Calculated properties

Crystal	Space group	Theory	Remark	Mixing energy relative to PtPdAgGa and PtPdAgIn in the P4mm structure [meV per atom]
Ag3Ga2InPd3Pt3	Cmm2, No. 35	optB88-vdW	doubtful: it includes the strain energy of another functional's geometry	20.24